First-principles data

formula  space group  case  theory  volume [Å³/atom]
Dy3Ir3Sb2  Cmcm  -  GGA-PBE  22
Ba2CuRuO6  I4/mmm  -  r2SCAN meta-GGA  13
Ca(BH4)2 (calcium tetrahydroborate)  Cm  -  r2SCAN meta-GGA  10
SrPt3Al4  P4/mmm  no spin  r2SCAN meta-GGA  19